Q: What does DFT (PBE) give for Mg7SiN6 [Ibam, #72] ((001) in-plane biaxial strain of +0.8%)?
A: The maximum first-shell bond length around nitrogen is 2.245 angstrom and the εzz (z normal to the (001) plane) is -0.761 %.

Task: estimate the DFT (PBE) result for Nb5C2N3 [Immm, #71].
Answer: maximum first-shell bond length around nitrogen 2.280 angstrom

Task: estimate the DFT (PBEsol) result for ordered Ge1.5Si1.5N4 [C2, #5] ((001) in-plane biaxial strain of -1.6%).
Answer: maximum first-shell bond length around nitrogen 1.860 angstrom and εzz (z normal to the (001) plane) 0.954 %

Q: What does rev-vdW-DF2 give for BN [Fmm2] (+1.2% biaxial strain in the (010) plane)?
A: The maximum first-shell bond length around nitrogen is 1.467 angstrom and the εzz (z normal to the (010) plane) is 0.091 %.

Q: What does r2SCAN meta-GGA give for YScIn2N4 [Cm, #8] ((100) in-plane biaxial strain of -2%)?
A: The maximum first-shell bond length around nitrogen is 2.381 angstrom and the εzz (z normal to the (100) plane) is 1.043 %.

Q: What does r2SCAN meta-GGA give for Sc5In2N7 [C2/m, #12] ((001) in-plane biaxial strain of -2.25%)?
A: The maximum first-shell bond length around nitrogen is 2.328 angstrom and the εzz (z normal to the (001) plane) is 1.299 %.

Task: estimate the r2SCAN meta-GGA result for HfZr3Ti2N6 [Amm2, #38] ((001) in-plane biaxial strain of +1.5%).
Answer: maximum first-shell bond length around nitrogen 2.351 angstrom and εzz (z normal to the (001) plane) -0.704 %

Task: estimate the DFT (PBEsol) result for SnMgGe2N4 [Cm, #8] ((001) in-plane biaxial strain of +2.4%).
Answer: maximum first-shell bond length around nitrogen 2.067 angstrom and εzz (z normal to the (001) plane) -1.337 %